Simulation summary

When niobium oxide arsenate (P4/nmm, tetragonal) is calculated with BLYP, the calculated Eg (direct) is 3.446 eV.